Computed values

Within PBEsol, GePbSeTe (R3m) is found to have an elastic tensor component C13 of 29.26 GPa, an elastic tensor component C33 of 56.84 GPa, an elastic tensor component C44 of 33.11 GPa, a νH of 0.241, a polycrystalline longitudinal sound velocity of 3.282 km/s and a polycrystalline transverse sound velocity of 1.918 km/s.